When the complex formed by a substitutional C impurity at the B site and interstitial H in c-BN (charge -1, spin 1/2, about Cs symmetry, nucleus: N with 1 C at 1.44 Å and 3 B at 1.53 to 1.61 Å, 1.44 Å from the atom with the most spin, mean of 2 alike) is calculated with HSE06 (remark: this charge is never the stable one), the ¹⁴N HFC principal value Aii (lowest in magnitude) is 7.22 MHz, the intermediate-magnitude principal value of the ¹⁴N hyperfine tensor is 7.47 MHz, the ¹⁴N HFC tensor principal value of greatest magnitude is 12.7 MHz and the core-polarization correction to the ¹⁴N Fermi-contact hyperfine coupling is -0.67 MHz.
When the complex formed by a substitutional Sc impurity at the Al site and a substitutional Ti impurity at the Al site in wurtzite AlN (charge 0, spin 1/2, about Cs symmetry, nucleus: N with 2 Al at 1.85 Å, 1 Sc at 2.03 Å and 1 Ti at 2.03 Å, 2.03 Å from the atom with the most spin) is calculated with HSE06, the ¹⁴N HFC principal value Aii (lowest in magnitude) is -0.17 MHz, the intermediate-magnitude principal value of the ¹⁴N hyperfine tensor is -4.59 MHz, the ¹⁴N HFC tensor principal value of greatest magnitude is -4.72 MHz and the core-polarization correction to the ¹⁴N Fermi-contact hyperfine coupling is -0.41 MHz.